- IrWO4 [Cmmm], -2.4% [010] uniaxial strain: revTPSS density of states within about 0.2 eV of the Fermi level 0.276 states/eV per atom
- Sr2TiNbO6 [P4/mmm], -3% biaxial strain in the (001) plane: DFT (PBEsol) density of states within about 0.2 eV of the Fermi level 0.190 states/eV per atom
- Pd3CoSi4 [Pm]: DFT (PBE) density of states within about 0.2 eV of the Fermi level 0.290 states/eV per atom
- SnIn4Ag5 [Cm]: DFT (PBEsol) density of states within about 0.2 eV of the Fermi level 0.332 states/eV per atom
- NdPt5 [P6/mmm]: r2SCAN meta-GGA (remark: doubtful: the cell isn't fully relaxed) density of states within about 0.2 eV of the Fermi level 1.382 states/eV per atom, spin polarisation near the Fermi level 52.86 %, largest spin moment on one atom 2.947 μB
- RuCoGeSi [P4mm]: DFT (PBEsol) density of states within about 0.2 eV of the Fermi level 0.537 states/eV per atom, Drude plasma energy (mean over directions) 4.602 eV, Drude plasma energy (in the basal plane) 5.018 eV, Drude plasma energy (along c) 3.630 eV, resistivity times mean free path, ρλ (mean over directions) 11.63 10⁻¹⁶ Ω m², resistivity times mean free path, ρλ (in the basal plane) 9.426 10⁻¹⁶ Ω m²
- PdCoSbAs [Pmm2], +1.2% equibiaxial strain in (001): r2SCAN meta-GGA (remark: doubtful: the k-mesh, or the interpolation on it, may be too coarse) density of states within about 0.2 eV of the Fermi level 0.558 states/eV per atom
- Ni2PdPtSi4 [Pm], -2% equibiaxial strain in (010): PW91 density of states within about 0.2 eV of the Fermi level 0.333 states/eV per atom, energy relative to the unstrained cell 5.926 meV/atom, mean in-plane stress, positive in tension -3.233 GPa
- SnIn2Ag4Sb [Pmm2]: LAK (remark: doubtful: it relaxed to a cell whose proportions differ from the given one's by over 8%) density of states within about 0.2 eV of the Fermi level 0.409 states/eV per atom
- InZnLa6C2 [P4/mmm], in the La6CdInC2 lattice: DFT (PBEsol) density of states within about 0.2 eV of the Fermi level 1.030 states/eV per atom
- CdNa [Pmmn], -1.2% [100] uniaxial strain: r2SCAN meta-GGA density of states within about 0.2 eV of the Fermi level 0.366 states/eV per atom
- SrEuAl8 [Cmmm]: r2SCAN+D3(BJ) (remark: doubtful) density of states within about 0.2 eV of the Fermi level 0.290 states/eV per atom, spin polarisation near the Fermi level 19.17 %
- Pd3AlPb2Br2 [Imm2], at 4.5 GPa: r2SCAN meta-GGA density of states within about 0.2 eV of the Fermi level 0.333 states/eV per atom
- ordered TiS1.5Se0.5 [P3m1]: DFT (PBE) density of states within about 0.2 eV of the Fermi level 0.225 states/eV per atom
- Mo [Im-3m], +2.4% biaxial strain in the (001) plane: DFT (PBEsol) density of states within about 0.2 eV of the Fermi level 0.646 states/eV per atom, mean Fermi velocity 7.610 10⁵ m/s, energy relative to the unstrained cell 29.13 meV/atom, mean in-plane stress, positive in tension 12.07 GPa
- NbFePb2O6 [P4/mmm], +3% [001]/[100] shear strain: DFT (PBEsol) density of states within about 0.2 eV of the Fermi level 0.320 states/eV per atom, spin polarisation near the Fermi level -48.87 %, largest spin moment on one atom 2.924 μB, energy relative to the unstrained cell 2.758 meV/atom, shear stress 2.377 GPa [measured: unstrained PbFe0.5Nb0.5O3 (alloy, rhombohedral perovskite, R3): ordered moment 2.55 μB (polycrystal, for Fe, 4.2 K, neutron diffraction)]
- AlZn2Hf [P4/mmm], in the HfZn2Ga lattice: DFT (PBEsol) density of states within about 0.2 eV of the Fermi level 0.284 states/eV per atom, mean Fermi velocity 7.018 10⁵ m/s, shear modulus (Hill average) 77.69 GPa, Young's modulus (Hill average) 191.7 GPa, elastic constant C11 205.5 GPa, elastic constant C12 90.60 GPa
- Li6BSi2 [P-62m]: rSCAN (remark: doubtful) density of states within about 0.2 eV of the Fermi level 0.260 states/eV per atom
- B1 niobium carbide: optB88-vdW density of states within about 0.2 eV of the Fermi level 0.382 states/eV per atom, mean Fermi velocity 7.838 10⁵ m/s
- hexagonal close-packed platinum, +4.5% equibiaxial strain in (0001): DFT (PBEsol) (remark: doubtful) density of states within about 0.2 eV of the Fermi level 2.241 states/eV per atom
- ordered EuS0.5Te0.5 [P4/mmm]: SCAN (remark: doubtful) density of states within about 0.2 eV of the Fermi level 0.422 states/eV per atom, spin polarisation near the Fermi level 96.49 %
- tantalum ditelluride, nanosheet: WC density of states within about 0.2 eV of the Fermi level 0.971 states/eV per atom
- Ru2PtNi [P4/mmm]: DFT (PBEsol) density of states within about 0.2 eV of the Fermi level 1.661 states/eV per atom, mean Fermi velocity 3.034 10⁵ m/s
- RuCo3Ge2Si2 [Cm]: DFT (PBEsol) density of states within about 0.2 eV of the Fermi level 0.583 states/eV per atom